Simulation summary

According to r2SCAN with semicore states, an O atom (bonded to 2 In and 1 Ga at 1.84 to 2.09 Å) in low-density a-InGaZnO4 (ρ = 5.24 g/cm³) (defect-free, melt-quenched sample 6) (remark: such values missed their lab check; a learned potential made the glass) has an oxygen-17 quadrupolar coupling C_Q of 2.77 MHz.